Within r²SCAN+rVV10, the reaction Ru(EtCp)2 → C14H17Ru* + H* (by C-H scission; Ru(EtCp)2 = bis(ethylcyclopentadienyl)ruthenium) at a full inhibitor layer of trimethoxy(propyl)silane (bound by Si(nPr)(OMe)3 → SiC6H15O3* + ½ H2; 1.9 per nm²) on clean Ru(0001) surface (1.57 nm² cell) (remark: an unconfirmed saddle) is found to have a Bader partial charge on the reacting C atom in the transition-state structure of -0.16 e and a Bader partial charge on the reacting H atom in the transition-state structure of -0.04 e.

The reaction Mo(PhEt)2 → C16H19Mo* + H* (by C-H scission; Mo(PhEt)2 = bis(ethylbenzene)molybdenum) at a full inhibitor layer of acetylacetone (enol) (bound by Hacac → C5H7O2* + ½ H2; 2.7 per nm²), less one molecule per cell, on clean W(110) surface (1.48 nm² cell) was studied in r²SCAN+rVV10, where its Bader partial charge on the reacting C atom in the transition-state structure equals -0.47 e and its Bader partial charge on the reacting H atom in the transition-state structure equals -0.10 e.

Within r²SCAN+rVV10, the reaction N-[C4H8O]* + Hf(NMe2)4 → N-Hf(NMe2)3* + [C4H8O]NMe2* (Hf(NMe2)4 = tetrakis(dimethylamido)hafnium) at a full inhibitor layer of butanal (bound by butanal → C4H8O*; 0.9 per nm²) on NH2/NH-terminated amorphous Si3N4 (4.3 NH2/nm², 4.3 NH/nm²) (1.16 nm² cell) (remark: one patch of a glass that a learned potential made; the slab has a lower form) is found to have a Bader partial charge on the reacting C atom in the transition-state structure of 0.82 e and a Bader partial charge on the reacting Hf atom in the transition-state structure of 2.50 e.